Simulation summary

Pt$_2$SSe$_3$, sheet
functional: GGA-PBE
remark: doubtful: the cell and its end members may not have kept one structure
alloy formation energy referenced to the corresponding PtS$_2$ and PtSe$_2$ sheets: 3.313 meV atom⁻¹

Pt$_2$S$_3$Se, sheet
functional: PET-OMat-S (machine-learned potential)
remark: doubtful: the cell and its end members may not have kept one structure
alloy formation energy referenced to the corresponding PtS$_2$ and PtSe$_2$ sheets: 10.47 meV atom⁻¹